[PBEsol] ordered Ba₀.₂₅Sr₀.₇₅O₂ in #25 (remark: doubtful: the cell and its end members may not have kept one structure): alloy formation enthalpy from the Pnma parent compounds SrO₂ and BaO₂ = 16.31 meV per atom